Ba2SeO5 (space group Fmm2)
functional: r2SCAN
ρ_calc: 5.14 g/cm3
cohesion energy: 4.67 eV per atom

A15 trichromium silicide
functional: PBEsol
ρ_calc: 6.87 g/cm3
decomposition energy (negative if stable): -155 meV/atom
Fermi-level density of states: 0.65 per eV per atom
experimental value: density 6.53 g/cm³ (A15)

Cu2CdGeTe2Se2 (space group C2)
functional: r2SCAN
ρ_calc: 5.85 g/cm3
decomposition energy (negative if stable): 21 meV/atom
cohesion energy: 3.10 eV per atom

SrCa2C3O9 (space group #159)
functional: r2SCAN
ρ_calc: 2.97 g/cm3
decomposition energy (negative if stable): 26 meV/atom
cohesion energy: 6.04 eV per atom

TiNiGa (space group P-62m)
functional: r2SCAN
ρ_calc: 7.18 g/cm3
decomposition energy (negative if stable): -35 meV/atom
cohesion energy: 4.64 eV per atom
Fermi-level density of states: 0.54 per eV per atom

CoFeMnGe (space group #216)
functional: r2SCAN
ρ_calc: 8.82 g/cm3
decomposition energy (negative if stable): 129 meV/atom
cohesion energy: 4.20 eV per atom
Fermi-level density of states: 0.48 per eV per atom

Mn2RuGe (space group F-43m)
functional: r2SCAN
ρ_calc: 8.71 g/cm3
decomposition energy (negative if stable): 35 meV/atom
cohesion energy: 4.38 eV per atom
Fermi-level density of states: 0.64 per eV per atom

magnesite (magnesium carbonate) (space group #167)
functional: r2SCAN
ρ_calc: 3.02 g/cm3
decomposition energy (negative if stable): -150 meV/atom
cohesion energy: 5.78 eV per atom
experimental value: density 3.009 g/cm³ (calcite type, 298 K, X-ray density), cohesive energy 2725 kJ/mol, or 5.649 eV per atom (standard enthalpy of atomization)

TlNbTi2 (space group #123)
functional: r2SCAN
ρ_calc: 8.81 g/cm3
decomposition energy (negative if stable): -12 meV/atom
cohesion energy: 4.53 eV per atom
Fermi-level density of states: 0.91 per eV per atom

AlCu4Ti (space group #65)
functional: r2SCAN
ρ_calc: 7.20 g/cm3
decomposition energy (negative if stable): 4 meV/atom
cohesion energy: 4.20 eV per atom
Fermi-level density of states: 0.31 per eV per atom

Mo14La3O30 (space group #1)
functional: r2SCAN+U
ρ_calc: 6.38 g/cm3
decomposition energy (negative if stable): 76 meV/atom

Sr2OI2 (space group Ibam)
functional: r2SCAN
ρ_calc: 4.60 g/cm3
decomposition energy (negative if stable): -18 meV/atom
cohesion energy: 4.19 eV per atom

Sc4P3Te (space group P63/mmc)
functional: r2SCAN
ρ_calc: 4.10 g/cm3
decomposition energy (negative if stable): 1 meV/atom
cohesion energy: 5.23 eV per atom
Fermi-level density of states: 0.20 per eV per atom

CrB-type molybdenum monoboride
functional: r2SCAN
ρ_calc: 8.60 g/cm3
decomposition energy (negative if stable): 12 meV/atom
cohesion energy: 6.41 eV per atom
Fermi-level density of states: 0.43 per eV per atom
experimental value: density 8.5 g/cm³ (β, orthorhombic)

NaRbS (space group #129)
functional: r2SCAN
ρ_calc: 2.80 g/cm3
decomposition energy (negative if stable): -37 meV/atom
cohesion energy: 2.87 eV per atom

Ru19Nd5P12 (space group #189)
functional: r2SCAN
ρ_calc: 9.16 g/cm3
decomposition energy (negative if stable): -22 meV/atom
Fermi-level density of states: 0.45 per eV per atom

BaSi2-type barium digermanide
functional: r2SCAN
ρ_calc: 5.00 g/cm3
decomposition energy (negative if stable): -60 meV/atom
cohesion energy: 3.89 eV per atom
experimental value: density 5.14 g/cm³ (orthorhombic BaSi2 type)

Pr2IrB10 (space group Pbam)
functional: r2SCAN
ρ_calc: 6.92 g/cm3
decomposition energy (negative if stable): -26 meV/atom
Fermi-level density of states: 0.14 per eV per atom

MgInGaO4 (space group R3m)
functional: r2SCAN
ρ_calc: 5.58 g/cm3
decomposition energy (negative if stable): 30 meV/atom
cohesion energy: 4.87 eV per atom

Ba5P4 (space group #64)
functional: r2SCAN
ρ_calc: 4.55 g/cm3
decomposition energy (negative if stable): -13 meV/atom
cohesion energy: 3.91 eV per atom

ScGa (space group Cmcm)
functional: r2SCAN
ρ_calc: 4.78 g/cm3
decomposition energy (negative if stable): -35 meV/atom
cohesion energy: 4.11 eV per atom
Fermi-level density of states: 0.65 per eV per atom

pinchite (Hg5O4Cl2)
functional: r2SCAN+rVV10
ρ_calc: 9.14 g/cm3
decomposition energy (negative if stable): -4 meV/atom
cohesion energy: 2.19 eV per atom
experimental value: density 9.26 g/cm³ (pinchite, X-ray density)

diiron silicide (space group #164)
functional: r2SCAN
ρ_calc: 7.35 g/cm3
decomposition energy (negative if stable): 28 meV/atom
cohesion energy: 4.87 eV per atom
Fermi-level density of states: 0.27 per eV per atom
experimental value: Fe2Si (phase not stated): density 7 g/cm³

Co11Tc4Ge5 (space group #166)
functional: r2SCAN
ρ_calc: 9.48 g/cm3
decomposition energy (negative if stable): 106 meV/atom
cohesion energy: 4.80 eV per atom
Fermi-level density of states: 0.33 per eV per atom